Simulation summary

When Ca2Ga3Si (space group Cm, #8) is calculated with PET-OMAD-S (machine-learned potential), the G_VRH is 25.79 GPa, the E_VRH is 66.76 GPa, the Poisson's ratio (Voigt–Reuss–Hill average) is 0.294, the longitudinal wave velocity of the polycrystalline aggregate is 4.492 km s⁻¹, the polycrystalline transverse sound velocity is 2.425 km s⁻¹ and the θD from the mean sound velocity is 296.8 K.
When Hf3TiO8 (space group P-43m, #215) is calculated with PET-OMAD-S (machine-learned potential), the G_VRH is 49.10 GPa, the E_VRH is 137.6 GPa, the elastic stiffness constant C11 is 385.0 GPa, the elastic stiffness constant C12 is 154.6 GPa, the elastic stiffness constant C44 is 25.38 GPa and the Poisson's ratio (Voigt–Reuss–Hill average) is 0.401.
When SiGeS4 (space group I4_1/a, #88) is calculated with MACE-MPA-0+D3(BJ) (machine-learned potential), the G_VRH is 12.95 GPa, the E_VRH is 32.68 GPa, the largest normal-mode wavenumber at the simulation cell's Brillouin-zone center is 531.2 cm^-1, the enthalpy of mixing ΔH_mix from the P42/nmc end members GeS2 and SiS2 is -10.78 meV/atom and the Poisson's ratio (Voigt–Reuss–Hill average) is 0.261.
We ran PET-OMAD-S (machine-learned potential) on MgCdZnO3 (space group Cm, #8) and found that its G_VRH is 32.58 GPa, its E_VRH is 89.63 GPa, its Poisson's ratio (Voigt–Reuss–Hill average) is 0.376, its longitudinal wave velocity of the polycrystalline aggregate is 5.567 km s⁻¹, its polycrystalline transverse sound velocity is 2.486 km s⁻¹ and its θD from the mean sound velocity is 353.9 K.
When BaCa2As2 (space group P-3m1) is calculated with PBEsol, the G_VRH is 21.40 GPa, the E_VRH is 54.20 GPa, the elastic stiffness constant C11 is 67.41 GPa, the elastic stiffness constant C12 is 31.10 GPa and the elastic stiffness constant C13 is 26.76 GPa.
When LiCdBiF6 (space group P3) is calculated with SevenNet-0 (machine-learned potential), the G_VRH is 25.57 GPa, the E_VRH is 67.74 GPa, the elastic stiffness constant C11 is 88.24 GPa, the elastic stiffness constant C12 is 45.22 GPa, the elastic stiffness constant C13 is 52.49 GPa and the elastic stiffness constant C33 is 106.6 GPa.
When BaNi2Si (space group Pmmn) is calculated with PET-OMat-S (machine-learned potential), the G_VRH is 27.11 GPa, the E_VRH is 70.89 GPa, the Poisson's ratio (Voigt–Reuss–Hill average) is 0.307, the longitudinal wave velocity of the polycrystalline aggregate is 4.090 km s⁻¹, the polycrystalline transverse sound velocity is 2.157 km s⁻¹ and the θD from the mean sound velocity is 263.9 K.
When dinickel boride (space group P6_3/mmc, #194) is calculated with PET-OMat-S (machine-learned potential), the G_VRH is 52.18 GPa, the E_VRH is 143.8 GPa, the elastic stiffness constant C11 is 230.3 GPa, the elastic stiffness constant C12 is 152.9 GPa, the elastic stiffness constant C13 is 179.8 GPa and the elastic stiffness constant C33 is 319.1 GPa.
We ran EAM (force field) on Ag2CuAl9 (space group P-3m1) and found that its G_VRH is 32.56 GPa, its E_VRH is 88.26 GPa, its elastic stiffness constant C11 is 148.9 GPa, its elastic stiffness constant C12 is 80.36 GPa, its elastic stiffness constant C13 is 75.60 GPa and its elastic stiffness constant C33 is 152.9 GPa.
We ran PBEsol on PbGe2Si5 (space group I-42m, #121) and found that its G_VRH is 49.31 GPa, its E_VRH is 121.1 GPa, its elastic stiffness constant C11 is 122.5 GPa, its elastic stiffness constant C12 is 48.78 GPa, its elastic stiffness constant C13 is 50.31 GPa and its elastic stiffness constant C33 is 122.6 GPa.
We ran PET-OMat-S (machine-learned potential) on Sn2Si2CGe3 (space group Pmm2, #25) and found that its G_VRH is 34.35 GPa, its E_VRH is 88.45 GPa, its Poisson's ratio (Voigt–Reuss–Hill average) is 0.287, its theoretical Vickers hardness (Hv, empirical model) is 5.187 GPa, its longitudinal wave velocity of the polycrystalline aggregate is 4.822 km s⁻¹ and its polycrystalline transverse sound velocity is 2.634 km s⁻¹.
We ran SevenNet-0 (machine-learned potential) on MgGeP2O8 (space group C2/m, #12) and found that its G_VRH is 62.31 GPa, its E_VRH is 149.9 GPa, its Poisson's ratio (Voigt–Reuss–Hill average) is 0.203, its longitudinal wave velocity of the polycrystalline aggregate is 6.790 km s⁻¹, its polycrystalline transverse sound velocity is 4.146 km s⁻¹ and its θD from the mean sound velocity is 613.8 K.